Crystal  Case  Method  Remark  Result
amorphous SiO$_{2}$ with 4.1 OH/nm²  reaction [CO2]H* + RuO4 → [CO2]ORuO2(OH)* at a full inhibitor layer of HCOOH (bound by HCOOH + OH* → CHO2* + H2O; 4.1 per nm²), 1.45 nm² cell  ωB97M-V//r²SCAN+rVV10  not checked against measurements; one patch of a glass that a learned potential made; the slab has a lower form  reaction energy from the separated reactants to the adsorbed products -3.65 eV
elementary step cyclo[C(CH$_{2}$CH$_{2}$)CHCHCHCHCH]* → cyclo[C(CHCH$_{2}$)CHCHCHCHCH]* + H* on the Ru(10$\bar{1}$5) surface  -  optB88-vdW//rev-vdW-DF2  not checked against measurements  reaction energy relative to isolated adsorbed species, without coadsorbate interactions -0.65 eV